Task: estimate the PBEsol, with the gap widened to HSE06's result for Be3P2 (P213) (carriers: electrons).
Answer: electronic permittivity with the gap widened to HSE06's 10.6 and static permittivity with the gap widened to HSE06's 17.5

Q: What does PBEsol, with the gap widened to HSE06's give for BeP2 (Pna21) (carriers: electrons)?
A: The electronic permittivity with the gap widened to HSE06's is 8.1 and the static permittivity with the gap widened to HSE06's is 8.4.

Q: What does PBEsol, with the gap widened to HSE06's give for ordered Mg0.25Zn0.75Se (I-42m, #121) (carriers: holes)?
A: The electronic permittivity with the gap widened to HSE06's is 5.6 and the static permittivity with the gap widened to HSE06's is 8.4.

Q: What does PBEsol, with the gap widened to HSE06's give for Ir1 K1 Te2 (R-3m, #166) (carriers: electrons)?
A: The electronic permittivity with the gap widened to HSE06's is 10.5 and the static permittivity with the gap widened to HSE06's is 12.9.

Q: What does PBEsol, with the gap widened to HSE06's give for Al3 Li1 Sb2 Si1 (P3m1, #156) (carriers: holes)?
A: The electronic permittivity with the gap widened to HSE06's is 12.0 and the static permittivity with the gap widened to HSE06's is 14.2.

Q: What does PBEsol, with the gap widened to HSE06's give for Cu3TaTe4 (P-43m) (carriers: holes)?
A: The electronic permittivity with the gap widened to HSE06's is 8.7 and the static permittivity with the gap widened to HSE06's is 9.1.

Task: estimate the PBEsol, with the gap widened to HSE06's result for silicon phosphide (P-3m1, #164) (carriers: holes).
Answer: electronic permittivity with the gap widened to HSE06's 7.8 and static permittivity with the gap widened to HSE06's 8.4

Task: estimate the PBEsol, with the gap widened to HSE06's result for InGa3N4 (Pmn21).
Answer: electronic permittivity with the gap widened to HSE06's 5.6 and static permittivity with the gap widened to HSE06's 10.6

Q: What does PBEsol, with the gap widened to HSE06's give for In1 Se3 Si1 (R-3, #148) (carriers: electrons)?
A: The electronic permittivity with the gap widened to HSE06's is 8.1 and the static permittivity with the gap widened to HSE06's is 15.0.

Task: estimate the PBEsol, with the gap widened to HSE06's result for Ag2BeGeSe4 (I-4) (carriers: electrons).
Answer: electronic permittivity with the gap widened to HSE06's 7.7 and static permittivity with the gap widened to HSE06's 10.5

Q: What does PBEsol, with the gap widened to HSE06's give for wurtzite BeTe (P63mc) (carriers: electrons)?
A: The electronic permittivity with the gap widened to HSE06's is 6.8 and the static permittivity with the gap widened to HSE06's is 7.9.

Task: estimate the PBEsol, with the gap widened to HSE06's result for 2H-molybdenum diselenide.
Answer: electronic permittivity with the gap widened to HSE06's 11.7 and static permittivity with the gap widened to HSE06's 12.0

Q: What does PBEsol, with the gap widened to HSE06's give for Ag1 Al2 Cu1 S4 (I-42m, #121)?
A: The electronic permittivity with the gap widened to HSE06's is 5.4 and the static permittivity with the gap widened to HSE06's is 7.6.

Q: What does PBEsol, with the gap widened to HSE06's give for tungsten sulfoselenide (P-3m1, #164) (carriers: holes)?
A: The electronic permittivity with the gap widened to HSE06's is 11.5 and the static permittivity with the gap widened to HSE06's is 11.6.

Q: What does PBEsol, with the gap widened to HSE06's give for germanium dibromide (P21/m, #11) (carriers: electrons)?
A: The electronic permittivity with the gap widened to HSE06's is 4.7 and the static permittivity with the gap widened to HSE06's is 7.4.

Q: What does PBEsol, with the gap widened to HSE06's give for As1 Ga1 Se1 Si1 (P-6m2, #187)?
A: The electronic permittivity with the gap widened to HSE06's is 8.9 and the static permittivity with the gap widened to HSE06's is 10.4.

Task: estimate the PBEsol, with the gap widened to HSE06's result for ordered Ge0.125Si0.875C (P-4m2, #115) (carriers: electrons).
Answer: electronic permittivity with the gap widened to HSE06's 6.5 and static permittivity with the gap widened to HSE06's 9.7

Task: estimate the PBEsol, with the gap widened to HSE06's result for rock-salt strontium telluride (carriers: holes).
Answer: electronic permittivity with the gap widened to HSE06's 5.3 and static permittivity with the gap widened to HSE06's 11.6

Q: What does PBEsol, with the gap widened to HSE06's give for As2 Be1 Si1 (Pmc21, #26) (carriers: holes)?
A: The electronic permittivity with the gap widened to HSE06's is 9.6 and the static permittivity with the gap widened to HSE06's is 10.5.

Q: What does PBEsol, with the gap widened to HSE06's give for B1 C1 P1 Si1 (P3m1, #156) (carriers: electrons)?
A: The electronic permittivity with the gap widened to HSE06's is 7.9 and the static permittivity with the gap widened to HSE06's is 9.6.

Task: estimate the PBEsol, with the gap widened to HSE06's result for Ag3 F7 Ge1 (Cm, #8).
Answer: electronic permittivity with the gap widened to HSE06's 2.9 and static permittivity with the gap widened to HSE06's 12.0

Task: estimate the PBEsol, with the gap widened to HSE06's result for Ge4 Te5 Zn1 (P3m1, #156) (carriers: electrons).
Answer: electronic permittivity with the gap widened to HSE06's 22.5 and static permittivity with the gap widened to HSE06's 62.7

Task: estimate the PBEsol, with the gap widened to HSE06's result for orthorhombic GeS (Pnma).
Answer: electronic permittivity with the gap widened to HSE06's 10.8 and static permittivity with the gap widened to HSE06's 18.7

Task: estimate the PBEsol, with the gap widened to HSE06's result for β-boron trioxide (Cmc21, #36) (carriers: electrons).
Answer: electronic permittivity with the gap widened to HSE06's 2.8 and static permittivity with the gap widened to HSE06's 6.0